Calculated properties

According to Boltzmann equation in r2SCAN, stannite-type Cu<sub>2</sub>CdSiTe<sub>4</sub> has an anisotropy factor κ<sub>lat</sub>(max)/κ<sub>lat</sub>(min) at T = 300 K from the BTE with the r2SCAN meta-GGA of 1.29, a lowest directional κ<sub>L</sub> at 300 K (r2SCAN, phonon BTE) of 4.11 W/mK, a mean ratio of phonon line width to phonon frequency at 300 K (DFT-BTE, r2SCAN) of 1.48 % and a κ<sub>l</sub>,avg at T = 300 K (r²SCAN) of 4.9 W/mK. According to Boltzmann equation in r2SCAN+rVV10, ordered CdSnSb<sub>1.5</sub>P<sub>0.5</sub> [No. 5] (remark: without scattering by electrons) has an anisotropy factor κ<sub>lat</sub>(max)/κ<sub>lat</sub>(min) at T = 300 K from the BTE with the r2SCAN meta-GGA of 1.04, a lowest directional κ<sub>L</sub> at 300 K (r2SCAN, phonon BTE) of 4.32 W/mK and a κ<sub>l</sub>,avg (300 K, phonon BTE, r2SCAN) of 4.39 W/mK. At the Boltzmann equation in r2SCAN+rVV10 level, CuPt2Se4 [P2/m] (remark: without scattering by electrons) shows an anisotropy factor κ<sub>lat</sub>(max)/κ<sub>lat</sub>(min) at T = 300 K from the BTE with the r2SCAN meta-GGA of 1.34, a lowest directional κ<sub>L</sub> at 300 K (r2SCAN, phonon BTE) of 6.73 W/mK and a r²SCAN+rVV10 κ<sub>l</sub>,avg at T = 300 K of 8.22 W/mK. At the Boltzmann equation in r2SCAN level, BaInGeF [No. 129] (remark: without scattering by electrons; metallic, and in good metals electrons carry most of the heat; the lattice part leaves out scattering by electrons, so may be too high) shows an anisotropy factor κ<sub>lat</sub>(max)/κ<sub>lat</sub>(min) at T = 300 K from the BTE with the r2SCAN meta-GGA of 2.04, a lowest directional κ<sub>L</sub> at 300 K (r2SCAN, phonon BTE) of 1.70 W/mK, a κ<sub>l</sub>,avg (300 K, phonon BTE, r2SCAN) of 2.87 W/mK and a direction-averaged κ<sub>L</sub> (r2SCAN, 300 K, 20 nm grains) of 1.36 W/mK. At the Boltzmann equation in r2SCAN level, FeRh2Se4 [C2/m] (remark: without scattering by spins) shows an anisotropy factor κ<sub>lat</sub>(max)/κ<sub>lat</sub>(min) at T = 300 K from the BTE with the r2SCAN meta-GGA of 2.91, a lowest directional κ<sub>L</sub> at 300 K (r2SCAN, phonon BTE) of 1.39 W/mK and a κ<sub>l</sub>,avg (300 K, phonon BTE, r2SCAN) of 2.96 W/mK. At the Boltzmann equation in r2SCAN level, PtAlO4 [I41md] (remark: without scattering by electrons or spins) shows an anisotropy factor κ<sub>lat</sub>(max)/κ<sub>lat</sub>(min) at T = 300 K from the BTE with the r2SCAN meta-GGA of 1.10, a lowest directional κ<sub>L</sub> at 300 K (r2SCAN, phonon BTE) of 40.09 W/mK and a κ<sub>l</sub>,avg at T = 300 K (r²SCAN) of 41.4 W/mK. At the Boltzmann equation in r2SCAN level, Cu<sub>3</sub>Al<sub>3</sub>SiSe<sub>8</sub> [No. 81] shows an anisotropy factor κ<sub>lat</sub>(max)/κ<sub>lat</sub>(min) at T = 300 K from the BTE with the r2SCAN meta-GGA of 1.09, a lowest directional κ<sub>L</sub> at 300 K (r2SCAN, phonon BTE) of 4.90 W/mK, a r2SCAN average phonon linewidth-to-frequency ratio at 300 K of 1.6 % and a κ<sub>l</sub>,avg (300 K, phonon BTE, r2SCAN) of 5.04 W/mK. According to Boltzmann equation in r2SCAN, Cu3Ga3SiTe8 [P-4] has an anisotropy factor κ<sub>lat</sub>(max)/κ<sub>lat</sub>(min) at T = 300 K from the BTE with the r2SCAN meta-GGA of 1.07, a lowest directional κ<sub>L</sub> at 300 K (r2SCAN, phonon BTE) of 6.61 W/mK, a r2SCAN average phonon linewidth-to-frequency ratio at 300 K of 1.1 % and a κ<sub>l</sub>,avg (300 K, phonon BTE, r2SCAN) of 6.76 W/mK. At the Boltzmann equation in r2SCAN+rVV10 level, ordered Mg<sub>0.8</sub>Cd<sub>0.2</sub>Te [No. 156] shows an anisotropy factor κ<sub>lat</sub>(max)/κ<sub>lat</sub>(min) at T = 300 K from the BTE with the r2SCAN meta-GGA of 1.68, a κ<sub>lat</sub> along the lowest-conductivity axis (T = 300 K, r2SCAN+rVV10) of 3.95 W/mK, a mean ratio of phonon line width to phonon frequency at 300 K (DFT-BTE, r2SCAN) of 1.20 % and a κ<sub>l</sub>,avg (300 K, phonon BTE, r2SCAN) of 5.74 W/mK. At the Boltzmann equation in r2SCAN level, NaLa₆OsI₁₂ [R-3] (remark: without scattering by spins) shows an anisotropy factor κ<sub>lat</sub>(max)/κ<sub>lat</sub>(min) at T = 300 K from the BTE with the r2SCAN meta-GGA of 1.02, a lowest directional κ<sub>L</sub> at 300 K (r2SCAN, phonon BTE) of 0.46 W/mK and a κ<sub>l</sub>,avg (300 K, phonon BTE, r2SCAN) of 0.46 W/mK. According to Boltzmann equation in r2SCAN, Cu<sub>3</sub>PSe<sub>2</sub>S<sub>2</sub> [No. 31] has an anisotropy factor κ<sub>lat</sub>(max)/κ<sub>lat</sub>(min) at T = 300 K from the BTE with the r2SCAN meta-GGA of 1.37, a lowest directional κ<sub>L</sub> at 300 K (r2SCAN, phonon BTE) of 2.20 W/mK, a r2SCAN average phonon linewidth-to-frequency ratio at 300 K of 3.5 % and a κ<sub>l</sub>,avg (300 K, phonon BTE, r2SCAN) of 2.61 W/mK. At the Boltzmann equation in r2SCAN level, LaSiH [Cmcm] (remark: without scattering by electrons; metallic, and in good metals electrons carry most of the heat; the lattice part leaves out scattering by electrons, so may be too high) shows an anisotropy factor κ<sub>lat</sub>(max)/κ<sub>lat</sub>(min) at T = 300 K from the BTE with the r2SCAN meta-GGA of 1.86, a lowest directional κ<sub>L</sub> at 300 K (r2SCAN, phonon BTE) of 10.95 W/mK and a κ<sub>l</sub>,avg at T = 300 K (r²SCAN) of 15.67 W/mK. At the Boltzmann equation in r2SCAN level, HgPt<sub>2</sub>S<sub>3</sub> [No. 164] (remark: without scattering by electrons; metallic, and in good metals electrons carry most of the heat; the lattice part leaves out scattering by electrons, so may be too high) shows an anisotropy factor κ<sub>lat</sub>(max)/κ<sub>lat</sub>(min) at T = 300 K from the BTE with the r2SCAN meta-GGA of 2.86, a lowest directional κ<sub>L</sub> at 300 K (r2SCAN, phonon BTE) of 1.43 W/mK and a κ<sub>l</sub>,avg at T = 300 K (r²SCAN) of 3.2 W/mK. According to Boltzmann equation in r2SCAN, ordered AgGa<sub>0.5</sub>Al<sub>0.5</sub>Te<sub>2</sub> [No. 82] has an anisotropy factor κ<sub>lat</sub>(max)/κ<sub>lat</sub>(min) at T = 300 K from the BTE with the r2SCAN meta-GGA of 1.03, a lowest directional κ<sub>L</sub> at 300 K (r2SCAN, phonon BTE) of 1.61 W/mK, a r2SCAN average phonon linewidth-to-frequency ratio at 300 K of 2.8 % and a κ<sub>l</sub>,avg (300 K, phonon BTE, r2SCAN) of 1.65 W/mK. According to Boltzmann equation in r2SCAN, PtTe [No. 131] (remark: without scattering by electrons) has an anisotropy factor κ<sub>lat</sub>(max)/κ<sub>lat</sub>(min) at T = 300 K from the BTE with the r2SCAN meta-GGA of 1.36, a lowest directional κ<sub>L</sub> at 300 K (r2SCAN, phonon BTE) of 15.25 W/mK and a κ<sub>l</sub>,avg at T = 300 K (r²SCAN) of 19.0 W/mK. At the Boltzmann equation in r2SCAN level, SrMnSbF [No. 129] (remark: without scattering by spins) shows an anisotropy factor κ<sub>lat</sub>(max)/κ<sub>lat</sub>(min) at T = 300 K from the BTE with the r2SCAN meta-GGA of 1.48, a lowest directional κ<sub>L</sub> at 300 K (r2SCAN, phonon BTE) of 2.92 W/mK and a κ<sub>l</sub>,avg (300 K, phonon BTE, r2SCAN) of 3.85 W/mK. At the Boltzmann equation in r2SCAN+rVV10 level, MgAlCrS<sub>4</sub> [No. 74] (remark: without scattering by spins) shows an anisotropy factor κ<sub>lat</sub>(max)/κ<sub>lat</sub>(min) at T = 300 K from the BTE with the r2SCAN meta-GGA of 1.20, a lowest directional κ<sub>L</sub> at 300 K (r2SCAN, phonon BTE) of 13.93 W/mK and a r²SCAN+rVV10 κ<sub>l</sub>,avg at T = 300 K of 15.22 W/mK. According to Boltzmann equation in r2SCAN, Al<sub>8</sub>BiAs<sub>7</sub> [No. 216] has an anisotropy factor κ<sub>lat</sub>(max)/κ<sub>lat</sub>(min) at T = 300 K from the BTE with the r2SCAN meta-GGA of 1.00, a lowest directional κ<sub>L</sub> at 300 K (r2SCAN, phonon BTE) of 37.71 W/mK, a mean ratio of phonon line width to phonon frequency at 300 K (DFT-BTE, r2SCAN) of 0.31 % and a κ<sub>l</sub>,avg at T = 300 K (r²SCAN) of 37.7 W/mK. According to Boltzmann equation in r2SCAN+rVV10, Mg<sub>2</sub>CdTe<sub>3</sub> [No. 9] has an anisotropy factor κ<sub>lat</sub>(max)/κ<sub>lat</sub>(min) at T = 300 K from the BTE with the r2SCAN meta-GGA of 1.21, a lowest directional κ<sub>L</sub> at 300 K (r2SCAN, phonon BTE) of 4.12 W/mK, a mean ratio of phonon line width to phonon frequency at 300 K (DFT-BTE, r2SCAN) of 1.20 % and a r²SCAN+rVV10 κ<sub>l</sub>,avg at T = 300 K of 4.47 W/mK. At the Boltzmann equation in r2SCAN level, NaGdGeO<sub>4</sub> [No. 62] (remark: without scattering by spins) shows an anisotropy factor κ<sub>lat</sub>(max)/κ<sub>lat</sub>(min) at T = 300 K from the BTE with the r2SCAN meta-GGA of 1.52, a lattice thermal conductivity along the least conductive direction at 300 K (r2SCAN) of 3.14 W/mK and a κ<sub>l</sub>,avg (300 K, phonon BTE, r2SCAN) of 3.85 W/mK. At the Boltzmann equation in r2SCAN+rVV10 level, Mo<sub>2</sub>O<sub>3</sub> [No. 167] (remark: without scattering by electrons) shows an anisotropy factor κ<sub>lat</sub>(max)/κ<sub>lat</sub>(min) at T = 300 K from the BTE with the r2SCAN meta-GGA of 1.42, a lowest directional κ<sub>L</sub> at 300 K (r2SCAN, phonon BTE) of 36.64 W/mK, a κ<sub>l</sub>,avg (300 K, phonon BTE, r2SCAN) of 41.76 W/mK and an average lattice thermal conductivity at 300 K for a grain size of 20 nm (r2SCAN+rVV10) of 10.64 W/mK. According to Boltzmann equation in r2SCAN, ordered MgSe<sub>0.5</sub>S<sub>0.5</sub> [No. 115] has an anisotropy factor κ<sub>lat</sub>(max)/κ<sub>lat</sub>(min) at T = 300 K from the BTE with the r2SCAN meta-GGA of 1.29, a lowest directional κ<sub>L</sub> at 300 K (r2SCAN, phonon BTE) of 17.15 W/mK, a r2SCAN average phonon linewidth-to-frequency ratio at 300 K of 0.7 % and a κ<sub>l</sub>,avg (300 K, phonon BTE, r2SCAN) of 20.44 W/mK. According to Boltzmann equation in r2SCAN, ordered Mg<sub>0.25</sub>Cd<sub>0.75</sub>S [No. 215] has an anisotropy factor κ<sub>lat</sub>(max)/κ<sub>lat</sub>(min) at T = 300 K from the BTE with the r2SCAN meta-GGA of 1.00, a lowest directional κ<sub>L</sub> at 300 K (r2SCAN, phonon BTE) of 8.85 W/mK, a r2SCAN average phonon linewidth-to-frequency ratio at 300 K of 1.5 % and a κ<sub>l</sub>,avg (300 K, phonon BTE, r2SCAN) of 8.85 W/mK. At the Boltzmann equation in r2SCAN+rVV10 level, InAsTe<sub>3</sub> [No. 11] (remark: without scattering by electrons) shows an anisotropy factor κ<sub>lat</sub>(max)/κ<sub>lat</sub>(min) at T = 300 K from the BTE with the r2SCAN meta-GGA of 3.37, a lowest directional κ<sub>L</sub> at 300 K (r2SCAN, phonon BTE) of 0.47 W/mK and a r²SCAN+rVV10 κ<sub>l</sub>,avg at T = 300 K of 1.1 W/mK. At the Boltzmann equation in r2SCAN level, Y<sub>6</sub>IrO<sub>12</sub> [No. 148] (remark: without scattering by spins) shows an anisotropy factor κ<sub>lat</sub>(max)/κ<sub>lat</sub>(min) at T = 300 K from the BTE with the r2SCAN meta-GGA of 1.26, a lowest directional κ<sub>L</sub> at 300 K (r2SCAN, phonon BTE) of 5.06 W/mK and a κ<sub>l</sub>,avg at T = 300 K (r²SCAN) of 5.49 W/mK. According to Boltzmann equation in r2SCAN, ordered Mg<sub>0.75</sub>Zn<sub>0.25</sub>Se [No. 215] has an anisotropy factor κ<sub>lat</sub>(max)/κ<sub>lat</sub>(min) at T = 300 K from the BTE with the r2SCAN meta-GGA of 1.00, a lowest directional κ<sub>L</sub> at 300 K (r2SCAN, phonon BTE) of 16.23 W/mK, a r2SCAN average phonon linewidth-to-frequency ratio at 300 K of 0.8 % and a κ<sub>l</sub>,avg (300 K, phonon BTE, r2SCAN) of 16.23 W/mK. According to Boltzmann equation in r2SCAN, Mg<sub>2</sub>NiTa<sub>2</sub>O<sub>8</sub> [No. 15] (remark: without scattering by spins) has an anisotropy factor κ<sub>lat</sub>(max)/κ<sub>lat</sub>(min) at T = 300 K from the BTE with the r2SCAN meta-GGA of 1.36, a lowest directional κ<sub>L</sub> at 300 K (r2SCAN, phonon BTE) of 4.79 W/mK, a κ<sub>l</sub>,avg (300 K, phonon BTE, r2SCAN) of 5.46 W/mK and a direction-averaged κ<sub>L</sub> (r2SCAN, 300 K, 50 nm grains) of 3.2 W/mK. According to Boltzmann equation in r2SCAN, ordered In<sub>0.875</sub>Al<sub>0.125</sub>P [No. 216] has an anisotropy factor κ<sub>lat</sub>(max)/κ<sub>lat</sub>(min) at T = 300 K from the BTE with the r2SCAN meta-GGA of 1.00, a lowest directional κ<sub>L</sub> at 300 K (r2SCAN, phonon BTE) of 36.78 W/mK, a mean ratio of phonon line width to phonon frequency at 300 K (DFT-BTE, r2SCAN) of 0.40 % and a κ<sub>l</sub>,avg at T = 300 K (r²SCAN) of 36.8 W/mK. According to Boltzmann equation in r2SCAN+rVV10, AgCu<sub>2</sub>PS<sub>4</sub> [No. 31] has an anisotropy factor κ<sub>lat</sub>(max)/κ<sub>lat</sub>(min) at T = 300 K from the BTE with the r2SCAN meta-GGA of 1.03, a lowest directional κ<sub>L</sub> at 300 K (r2SCAN, phonon BTE) of 1.27 W/mK, a mean relative phonon linewidth at 300 K (dispersion-corrected r2SCAN) of 4.4 % and a κ<sub>l</sub>,avg (300 K, phonon BTE, r2SCAN) of 1.29 W/mK. At the Boltzmann equation in r2SCAN level, La<sub>6</sub>IrO<sub>12</sub> [No. 148] (remark: without scattering by spins) shows an anisotropy factor κ<sub>lat</sub>(max)/κ<sub>lat</sub>(min) at T = 300 K from the BTE with the r2SCAN meta-GGA of 1.25, a lowest directional κ<sub>L</sub> at 300 K (r2SCAN, phonon BTE) of 3.72 W/mK, a κ<sub>l</sub>,avg (300 K, phonon BTE, r2SCAN) of 4.03 W/mK and a direction-averaged κ<sub>L</sub> (r2SCAN, 300 K, 50 nm grains) of 2.3 W/mK. At the Boltzmann equation in r2SCAN level, CuGeAsSe [R3m] (remark: without scattering by electrons; metallic, and in good metals electrons carry most of the heat; the lattice part leaves out scattering by electrons, so may be too high) shows an anisotropy factor κ<sub>lat</sub>(max)/κ<sub>lat</sub>(min) at T = 300 K from the BTE with the r2SCAN meta-GGA of 1.24, a lowest directional κ<sub>L</sub> at 300 K (r2SCAN, phonon BTE) of 12.38 W/mK and a κ<sub>l</sub>,avg (300 K, phonon BTE, r2SCAN) of 14.36 W/mK. At the Boltzmann equation in r2SCAN+rVV10 level, Mg2ZnTe3 [Cc] shows an anisotropy factor κ<sub>lat</sub>(max)/κ<sub>lat</sub>(min) at T = 300 K from the BTE with the r2SCAN meta-GGA of 1.13, a lowest directional κ<sub>L</sub> at 300 K (r2SCAN, phonon BTE) of 9.45 W/mK, a mean ratio of phonon line width to phonon frequency at 300 K (DFT-BTE, r2SCAN) of 0.95 % and a r²SCAN+rVV10 κ<sub>l</sub>,avg at T = 300 K of 9.98 W/mK.